DFT results

clean Co(0001), surface Co atom (bonded to 9 Co, and to Cl of the adsorbate; 0.1 Å above the adsorbate-free surface's top heavy atom; one of 3 alike) beside reacted AlMe2Cl (split into CH3Al (on Co), CH3 (on Co) and Cl (on Co)), coverage = 1.19/nm2; r2SCAN+rVV10 (remark: other products may be lower); d_min(Co–Co): 2.42 angstrom; largest bonded Co–Co distance: 2.52 angstrom; substrate–adsorbate bond distance d(Co–Cl): 2.34 angstrom